* C6H4Br2O2Se [#7], at 0.5 GPa: DFT (LDA) calculated band gap 2.80 eV
* TiGeO4 [#115]: DFT-r2SCAN (remark: doubtful) enthalpy of formation -2.41 eV/atom
* CdGaSbS [#160]: DFT-PBEsol enthalpy of formation -0.36 eV/atom
* Pb5S4Se [I4/m]: MGGAC electron effective mass m* 0.17 m_e
* AgCuHgGeTe4 [#82]: optPBE-vdW calculated band gap 0.00 eV
* Zr6MnAu [#69]: WC average DOS within approximately ±0.4 eV of the Fermi level 1.150 states/eV per atom
* ZrVS3Se [Pm]: DFT (LDA) (remark: doubtful: it includes the strain energy of another functional's geometry) enthalpy of formation -1.18 eV/atom
* Fe2Pd2Ni3 [#12], +0.8% biaxial strain in the (001) plane: DFT-PBEsol volume 12.1 Å³/atom
* A15 Ta3Sn, +2% uniaxial strain along [111]: DFT-r2SCAN average DOS within approximately ±0.2 eV of the Fermi level 1.026 states/eV per atom, strain energy 1.846 meV/atom, longitudinal stress in uniaxial tension (+) or compression (−) 1.444 GPa
* CaPdMn [Imma]: HISS (remark: not the ground state) average DOS within approximately ±0.2 eV of the Fermi level 0.459 states/eV per atom, spin polarization near E_F -33.97 %, largest on-site spin moment 4.420 Bohr magnetons
* FePd2Ni6 [C2/m]: PBEsol+DMFT largest screened d-shell local moment in the paramagnetic phase 2.712 Bohr magnetons, largest instantaneous d-shell moment m_inst 2.883 Bohr magnetons
* LaFeIrSi2 [#5]: OFR2 (remark: doubtful: it includes the strain energy of another functional's geometry) enthalpy of formation -0.85 eV/atom
* Pd3Cd [#221]: PBEsol+DMFT largest screened d-shell local moment in the paramagnetic phase 0.045 Bohr magnetons, largest instantaneous d-shell moment m_inst 0.557 Bohr magnetons, quasi-particle mass in units of the bare band mass 1.067
* AlSiTaO6 [#102]: DFT-r2SCAN crystallographic density D_x 6.492 g/cm^3, average distance from each atom to its closest neighbor 1.822 Å, lattice parameter a 4.447 Å, lattice parameter c 8.588 Å, average Si-site bond length (6 nearest neighbors) 1.797 Å
* Mn3Co4Pt [P-4m2]: DFT-r2SCAN (remark: doubtful) net magnetization 0.77 μ_B/atom
* CO2 [#136], at 1.5 GPa: PBEsol+D3 calculated band gap 6.56 eV
* Fe4PtPdNi2 [#65]: DFT-PBEsol enthalpy of formation -0.07 eV/atom
* C4Br4S3 [#2], at 2 GPa: DFT (LDA) calculated minimum vertical band gap 1.233 eV
* CuScTe2 [#122]: SevenNet-0 (machine-learned potential) enthalpy of formation -0.67 eV/atom
* Ge4SeTe3 [#8]: DFT-HSE06 calculated minimum vertical band gap 1.020 eV
* HfNbPtS6 [P3m1], +2% uniaxial strain along [11-20], other dimensions held: DFT (LDA) average DOS within approximately ±0.2 eV of the Fermi level 0.291 states/eV per atom
* Cu8Si [#139]: DFT-PBEsol volume 11.4 Å³/atom
* Cs2FeF6 [#164], spins ferromagnetic: DFT (LDA) average DOS within approximately ±0.4 eV of the Fermi level 0.524 states/eV per atom, spin polarization near E_F -77.65 %, largest on-site spin moment 1.752 Bohr magnetons
* Sc2FeCo3 [R-3m]: DFT (LDA) (remark: doubtful) enthalpy of formation -0.42 eV/atom